Calculated properties

Crystal & Space group & Method & Volume [Å³/atom] \\
\hline
Zr4Fe2As3 & Amm2 & r²SCAN & 17 \\